orthorhombic Sn₃PdRh₂La₂ [Amm2] | r2SCAN | cell volume per atom: 23.6 Å^3/atom